Computed values

Q: What does rev-vdW-DF2 give for the band of the symmetric Mo-O stretch of O bonded to Mo (one mode per cell) at the reacting site after the step O-H* + MoO2Cl2 → O-MoO2Cl* + HCl on amorphous InGaZnO<sub>4</sub> slab bearing 6.9 OH per square nanometer of surface (slab model with a cell area of 1.2 nm²) (remark: such values missed their lab check in r2SCAN+rVV10; one small patch, and a learned potential made the glass; the product may have lower forms)?
A: The harmonic wavenumber is 961 1/cm.

Task: estimate the r²SCAN molecular dynamics result for the recoil ejection of Si(CH3) from the surface of α-cristobalite SiO2(101) with 4.9 Si-CH3 per nm² (whole Si(CH<sub>3</sub>) group kicked along the outward surface normal, 3 Si–O bonds to the surface, group's Si atom 2.42 Å below the topmost atom, 1.63 nm² cell, 0 K) (remark: not checked against measurements).
Answer: estimated asymptotic outward kinetic energy of SiO for an initial recoil energy of 27.35 eV 0.13 eV and estimated asymptotic outward kinetic energy of SiO for an initial recoil energy of 28.85 eV 0.54 eV

Q: What does DFT-PBEsol give for Fe [Im-3m, cubic] (fully relaxed (112)[11-1] shear deformation) (remark: not checked against measurements; approximate; only a few wavevectors were tested)?
A: The critical true stress σ<sub>c</sub> (elastic instability occurs first) is 15.1 GPa and the shear strain (engineering) at the first loss of stability is 24.2 %.

Q: What does r²SCAN ΔSCF on r²SCAN+rVV10 geometries give for a W atom (bonded to 6 F, and to N of the surface) of intact adsorbed WF6 on a-Si<sub>3</sub>N<sub>4</sub> whose surface holds 4.3 F and 4.3 NH per nm² (θ = 0.86 nm⁻²) (remark: not checked against measurements; one small patch, and a learned potential made the glass; the surface is metastable, as it has a lower form; at best metastable, as a reacted form is lower; less sure for a transition metal in a compound)?
A: The initial-state contribution to the W 4f7/2 core-level shift relative to W bonded to 6 F in gas-phase WF<sub>6</sub> is -1.38 eV.

Task: estimate the DFT-r2SCAN result for an O atom (bonded to 2 Ga and 2 Zn; 3.83 Å from the defect) at an O vacancy with one H 2.4 Å away (charge -1; as H on metal; the missing O was bonded to 1 Ga and 2 Zn; the metals nearest to the vacant site are Ga at 1.4 Å, Zn at 1.6 Å, Zn at 1.7 Å, Ga at 3.3 Å and Ga at 3.4 Å) in amorphous Ga-Zn oxide (Ga:Zn = 1:1) (remark: such values missed their lab check; a learned potential made the glass; metals trap two of the electrons).
Answer: ¹⁷O NMR quadrupolar coupling parameter C_Q -2.63 MHz and η (EFG) 0.68

Q: What does r²SCAN on HSE06 geometries give for Sn on a lattice site complexed with Pt on a lattice site in diamond cubic Si [Fd-3m, cubic] (charge -1, spin 1/2, about C1 symmetry, nucleus: Si with 1 Pt at 2.31 Å and 3 Si at 2.32 to 2.38 Å, 2.31 Å from the atom with the most spin) (remark: sensitive to the k-mesh)?
A: The atomic spin population (Voronoi partitioning) is 0.138 electrons.

Task: estimate the r²SCAN+rVV10 result for w-AlN:Nd with Nd at 4.17% of cation sites (unstressed, one Al<sub>46</sub>Nd<sub>2</sub>N<sub>48</sub> SQS, uniform polarity inversion across the flat-layer hexagonal state).
Answer: average anion displacement relative to the cations 1.186 Å and effective charge per anion over the polarization reversal path -2.97 e

Q: What does r²SCAN+rVV10 give for the ligand transfer F* + Zn(acac)2 → acac* + ZnF(acac), which hands acac to a top Zn atom (originally bonded to 4 F and 1 O) on fluorinated wurtzite ZnO(10-10), with 11.9 F per nm² (1.34 nm² cell) (remark: the surface is metastable, as it has a lower form)?
A: The zero-point vibrational energy correction to the adsorption energy before reaction is 0.01 eV and the reaction ZPE change, ΔZPE_rxn (separated products minus separated reactants) is -0.01 eV.

Task: estimate the PBEsol on HSE06 geometries result for Be on the Hf site in monoclinic HfO<sub>2</sub> [P2<sub>1</sub>/c, monoclinic] (charge -1, spin 1/2, about C1 symmetry, nucleus: Hf with 7 O at 2.03 to 2.20 Å, 2.19 Å from the atom with the most spin) (remark: this charge is never the stable one).
Answer: atomic spin population (Voronoi partitioning) -0.009 electrons

Task: estimate the ωB97M-V/SMD//B3LYP-D4 result for hydrolytic cleavage of the titanium–oxygen bond of the TiO<sub>2</sub> model compound Ti(OH)<sub>2</sub>F-OTi(OH)<sub>3</sub> by H<sub>3</sub>O⁺ in aqueous acid (reactants plus 3 explicit H2O, etchant conc. 1 M, hydrolysis route) (remark: this method missed its lab check; the metal has fewer neighbors than in many solids, so may react far more easily than its film; the metal may hold too few waters; ωB97M-V's barriers on metals are below measured ones; forms with a further bridge, which can be much lower, were left out).
Answer: largest free energy barrier at 25 °C measured from the reactants or any preceding minimum 46.4 kJ mol⁻¹ and log10 of the Eyring rate constant per bond (s⁻¹) at 25 °C and 1 M etchant 4.7

Q: What does rev-vdW-DF2//r²SCAN+rVV10 give for the removal of one surface atom as AlF3(g) on rearranged form of fluorinated α-Al2O3(1-102), with terminal F and bridging F, after replacing 3.3 O per nm² by 2 F each (1.22 nm² cell) (remark: not checked against measurements; a rebuilt layer, which a real surface needn't reach; an upper bound)?
A: The ΔE<sub>removal</sub> at the most favorable site found, with any ligands drawn from the surface is 2.98 eV.

Task: estimate the r²SCAN+rVV10 result for Li-Hf co-doped wurtzite AlN with 4.17% Li and 8.33% Hf on the cation sites (unstressed, one Al<sub>42</sub>Hf<sub>4</sub>Li<sub>2</sub>N<sub>48</sub> SQS, uniform polarity inversion across the flat-layer hexagonal state).
Answer: average anion displacement relative to the cations 1.157 Å and effective charge per anion over the polarization reversal path -2.97 e